Computed values

Formula	Space group	Method	Crystallographic density Dx [g cm⁻³]	Mean NN distance [angstrom]	Lattice parameter a [angstrom]	Lattice constant c [angstrom]	avg. NN distance at the Cu site (12 neighbors) [angstrom]
Pt2RhCu5	P3m1	r2SCAN meta-GGA	12.89	2.563	2.652	17.15	2.610